Formula; System; Theory; Remark; Bond dissociation energy at 0 K [eV]
gas-phase dissociation Ru(MeCp) → Ru + MeCp; -; CCSD(T)//ωB97X-D3(BJ); "not checked against measurements; some of this molecule's thresholds have a large triples correction; an atom's spin-orbit lowering may be too small"; 3.40
gas-phase dissociation Me2C=CH2 → CH3C(CH)CH3 + H; parent molecule: isobutene; CCSD(T)//ωB97X-D3(BJ); not checked against measurements; 4.77
bond scission in a free HfF2(NH3) molecule to form HfF2 and NH3; -; B2GP-PLYP-D3(BJ)//ωB97X-D3(BJ); "not checked against measurements; the spin-orbit correction may lower a closed shell slightly too much"; 0.92
gas-phase dissociation Si(vinyl)Cl → Si(vinyl) + Cl; -; ωB97M-V//ωB97X-D3(BJ); not checked against measurements; 4.61
gas-phase dissociation c-C4H8 → C4H7 (SMILES [CH]1CCC1) + H; parent molecule: cyclobutane; r2SCAN-D4//ωB97X-D3(BJ); not checked against measurements; 3.95
the gas-phase dissociation WO2(NH2)2 → WO2(NH2) + NH2; -; r2SCAN-D4//ωB97X-D3(BJ); not checked against measurements; 4.25
the gas-phase dissociation AsH2(NHtBu) → AsH(NHtBu) + H; -; ωB97M-V//ωB97X-D3(BJ); not checked against measurements; 2.83
the gas-phase dissociation SiF3(NiPr2) → SiF2(NiPr2) + F; -; ωB97M-V//ωB97X-D3(BJ); not checked against measurements; 7.04
gas-phase dissociation AlH2(NEtMe2) → AlH(NEtMe2) + H; -; CCSD(T)//ωB97X-D3(BJ); not checked against measurements; 2.49
gas-phase dissociation ZnEt(nPr) → Zn(nPr) + C2H5; -; r2SCAN-D4//ωB97X-D3(BJ); not checked against measurements; 2.56
removal of one oxygen atom from an isolated IrO2F2 molecule to leave IrOF2; -; CCSD(T)//ωB97X-D3(BJ); "not checked against measurements; some of this molecule's thresholds have a large triples correction"; 3.18
bond scission in a free IrF(CO)2 molecule to form IrF(CO) and CO; -; B2GP-PLYP-D3(BJ)//ωB97X-D3(BJ); "not checked against measurements; includes a large, rough spin-orbit shift"; 2.80
the gas-phase dissociation MoOBr → MoBr + O; -; r2SCAN-D4//ωB97X-D3(BJ); not checked against measurements; 6.24
the gas-phase dissociation PbOCl → PbO + Cl; -; B2GP-PLYP-D3(BJ)//ωB97X-D3(BJ); not checked against measurements; 1.61
gas-phase dissociation GaH3(NMe3) → GaH2(NMe3) + H; -; ωB97M-V//ωB97X-D3(BJ); not checked against measurements; 3.57
gas-phase dissociation AlMe(NiPr2) → Al(NiPr2) + CH3; -; ωB97M-V//ωB97X-D3(BJ); not checked against measurements; 1.51
gas-phase dissociation AlHEt2 → AlEt2 + H; -; PBE0-D3(BJ)//ωB97X-D3(BJ); not checked against measurements; 3.38
bond scission in a free IrH(CO) molecule to form IrH and CO; -; r2SCAN-D4//ωB97X-D3(BJ); "not checked against measurements; includes a large, rough spin-orbit shift"; 2.81
bond scission in a free P(CF3)2 molecule to form P(CF3) and CF3; -; r2SCAN-D4//ωB97X-D3(BJ); not checked against measurements; 2.64
the gas-phase dissociation Mo(N2) → Mo + N2; -; r2SCAN-D4//ωB97X-D3(BJ); not checked against measurements; 0.02
the gas-phase dissociation La(NH2)2 → La(NH2) + NH2; -; B2GP-PLYP-D3(BJ)//ωB97X-D3(BJ); not checked against measurements; 3.82
bond scission in a free AlH2(NH3) molecule to form AlH2 and NH3; -; PBE0-D3(BJ)//ωB97X-D3(BJ); not checked against measurements; 1.01
removal of one oxygen atom from an isolated MoOBr4 molecule to leave MoBr4; -; ωB97M-V//ωB97X-D3(BJ); "not checked against measurements; unsure, as CCSD(T) disagrees"; 4.24
bond scission in a free Mg(OAc)2 molecule to form Mg(OAc) and OAc; -; B2GP-PLYP-D3(BJ)//ωB97X-D3(BJ); not checked against measurements; 5.53
bond scission in a free Ni(PF3)3 molecule to form Ni(PF3)2 and PF3; -; r2SCAN-D4//ωB97X-D3(BJ); not checked against measurements; 1.76
gas-phase dissociation LaCl2(NMe2) → LaCl2 + NMe2; -; ωB97M-V//ωB97X-D3(BJ); not checked against measurements; 3.78
gas-phase dissociation GaMeCl → GaCl + CH3; -; B2GP-PLYP-D3(BJ)//ωB97X-D3(BJ); not checked against measurements; 0.82
gas-phase dissociation IrCp(C4H6) → IrCp + 1,3-C4H6; ligand: butadiene; PBE0-D3(BJ)//ωB97X-D3(BJ); not checked against measurements; 4.80
gas-phase dissociation HfCpMe3 → HfMe3 + Cp; -; ωB97M-V//ωB97X-D3(BJ); not checked against measurements; 4.79
the gas-phase dissociation InMe(NH2) → InMe + NH2; -; PBE0-D3(BJ)//ωB97X-D3(BJ); not checked against measurements; 1.62
bond scission in a free AlH3(NH3) molecule to form AlH3 and NH3; -; B2GP-PLYP-D3(BJ)//ωB97X-D3(BJ); not checked against measurements; 1.11
gas-phase dissociation BF3(PMe3) → BF3 + PMe3; -; B2GP-PLYP-D3(BJ)//ωB97X-D3(BJ); not checked against measurements; 0.67